[DFT-r2SCAN] oxygen vacancy (V_O) close to the interface between amorphous Al2O3 and amorphous In3GaZn2O8, 2-coordinated site (all Al) in a-Al2O3, 2.1 Å away from interface 2, EF at the top of the a-In3GaZn2O8 valence band, μ set by molecular O2 (remark: one site in one model; not checked against measurements): ΔHf (q = +1) = 4.33 eV, ΔHf (q = 0) = 5.99 eV
[r2SCAN-D4//ωB97X-D3(BJ)] the gas-phase dissociative electron attachment e⁻ + dmbd → CH3C(CH2)C(CH2)2 + H⁻, parent molecule: 2,3-dimethyl-1,3-butadiene (remark: not checked against measurements): thermodynamic threshold energy at 0 K = 2.92 eV
[DFT-PBEsol] NH2/H-terminated AlN(10-10) (one NH2 on each surface Al, one H on each surface N), band of the antisymmetric deformation of CH3 bonded to N (12 modes per cell) at the reacting site after the step N-H* + Hf(NMe2)4 → N-Hf(NMe2)3* + HNMe2, A_cell = 0.9 nm² (remark: the product may have lower forms): intensity-weighted band center in the harmonic approximation = 1408 1/cm
[optB88-vdW//r2SCAN+rVV10] bare W(110) surface, reaction [C4H12NSi]* + Mo(NtBu)2(NMe2)2 → NMe2* + [C4H12NSi]Mo(NtBu)2(NMe2)* (Mo(NtBu)2(NMe2)2 = bis(tert-butylimido)bis(dimethylamido)molybdenum) at a full inhibitor layer of bis(dimethylamino)dimethylsilane (bound by SiMe2(NMe2)2 → SiC4H12N* + C2H6N*; 1.3 per nm²), slab cell with a surface area of 1.48 nm² (remark: not checked against measurements; a higher saddle may lie on the way): TS energy relative to separated reactants = 2.55 eV, activation barrier from the adsorbed state = 3.53 eV
[optB88-vdW//rev-vdW-DF2] CH4 adsorbed on Ru(0001) already carrying 13.8 CH adsorbates per square nanometre, lateral cell area: 1.02 nm² (remark: the same calculation in rev-vdW-DF2 missed its lab check on clean surfaces): Ead (negative = bound) = -0.19 eV, change in adsorption energy relative to the clean surface (positive = weaker binding) = -0.03 eV
[r2SCAN+rVV10] monolayer MoS2, with one top S in 16 missing, etch step CHF3(g) → CHF2 (on 1 S) + F (on 2 Mo) (CHF3 breaking its C-F bond), A = 1.40 nm² per surface cell (remark: not checked against measurements): ΔE_ads before reaction (negative if bound) = -0.23 eV, reaction energy relative to the separated reactants = 0.91 eV
[LAK on r2SCAN geometries] amorphous InGaZnO4 of low density (4.75 g/cm³), In atom (bonded to 4 O; to 5 O without the defect; 3.37 Å from the defect) at an O vacancy holding two H (charge +2; as one H on metal and a hydroxyl; the missing O was bonded to 2 In and 1 Zn; nearest metals In at 2.0 Å, Zn at 2.5 Å, Zn at 2.8 Å, Zn at 3.7 Å and Ga at 4.0 Å) (remark: such values missed their lab check, which had only other elements; a learned potential made the glass; includes a lasting rearrangement of the glass): ¹¹⁵In nuclear quadrupole coupling constant (C_Q) = -294 MHz
[DFT-HSE06] interstitial H near the HfO2/Si(001) interface, 0.3 Å into the Si from interface 1, the upper (001) face of Si against HfO2, bonded to 1 O at charge +1, bonded to 2 Hf at charge -1 (remark: one site in one model; a lower state of another sort isn't counted; its depth differs with its charge; this method missed its lab check): defect effective U parameter centered on charge state 0 = -3.31 eV